First-principles data

| crystal | symmetry | system | method | remark | result |
|---|---|---|---|---|---|
| Nb2Pt7 | C2/m | - | PBEsol | doubtful: it relaxed to a cell whose proportions differ from the given one's by over 8% | formation energy -0.34 eV/atom |
| MgNiGe2 | Cmcm, no. 63 | - | MACE-MPA-0 (machine-learned potential) | - | lowest zone-center optical phonon frequency (negative if imaginary) 23.02 cm^-1 |
| Zr2RhNiCu2In2 | P-4m2, no. 115 | - | r²SCAN | - | formation energy -0.45 eV/atom |
| AgCu2Cl4 | P-42m | at 1 GPa | r²SCAN | - | average volume per atom 22.5 A^3/atom |
| Sr2Pt6Si | C2/m, no. 12 | - | PET-OMat-S (machine-learned potential) | - | formation energy -0.72 eV/atom |
| Ca2Ti2As2OCl2 | I4/mmm | -1.5% biaxial strain in the (001) plane | r²SCAN | - | mean density of states in a window of roughly ±0.2 eV centred on E_F 0.246 states/eV per atom; DOS spin polarization near E_F 39.20 %; maximum site-projected spin moment 0.542 μB |
| GaAlSe3 | Cmc2_1, no. 36 | +2.4% biaxial strain in the (010) plane, other dimensions held | rev-vdW-DF2 | - | calculated VBM–CBM gap 1.24 eV |
| C16H4F6P2Se2 | P-1, no. 2 | - | rVV10 | doubtful: the cell isn't fully relaxed | average volume per atom 12.7 A^3/atom |